Calculated properties

DFT-HSE06 gives Cs3K2OsO6 [C2/m] a sizes of the largest moments within atomic spheres (Os) of 0.44 μB. DFT-HSE06 gives Ca3Mn2Ir2O12 [P1] a sizes of the largest moments within atomic spheres (Mn) of 2.93 μB, a sizes of the largest moments within atomic spheres (Ir) of 0.89 μB and a sizes of the largest moments within atomic spheres (O) of 0.28 μB. DFT-HSE06 gives ZnCoCr4O8 [F-43m] a sizes of the largest moments within atomic spheres (Co) of 2.51 μB and a sizes of the largest moments within atomic spheres (Cr) of 2.46 μB. DFT-HSE06 gives Y2Cr2O7 [C2/m] a sizes of the largest moments within atomic spheres (Cr) of 1.53 μB. DFT-HSE06 predicts that BiMnGaO5 [Pbam] has a sizes of the largest moments within atomic spheres (Mn) of 2.62 μB. DFT-HSE06 predicts that MnRh2IrS8 [P2/m] has a sizes of the largest moments within atomic spheres (Mn) of 1.45 μB, a sizes of the largest moments within atomic spheres (Rh) of 0.16 μB and a sizes of the largest moments within atomic spheres (S) of 0.15 μB. DFT-HSE06 gives vanadium(IV) fluoride [C2/c] a sizes of the largest moments within atomic spheres (V) of 0.74 μB. DFT-HSE06 predicts that Ba2NiPuO6 [Fm-3m] has a sizes of the largest moments within atomic spheres (Pu) of 2.35 μB, a sizes of the largest moments within atomic spheres (Ni) of 1.65 μB and a sizes of the largest moments within atomic spheres (O) of 0.11 μB. DFT-HSE06 gives Sr2CoMoO6 [P21/c] a sizes of the largest moments within atomic spheres (Co) of 2.63 μB. DFT-HSE06 gives AlTi4S8 [R-3m] a sizes of the largest moments within atomic spheres (Ti) of 0.95 μB. DFT-HSE06 gives AgAu2O4 [I41/a] a sizes of the largest moments within atomic spheres (Ag) of 0.48 μB and a sizes of the largest moments within atomic spheres (O) of 0.12 μB. DFT-HSE06 predicts that NaRuO(AsO4) [C2/c] has a sizes of the largest moments within atomic spheres (Ru) of 0.92 μB.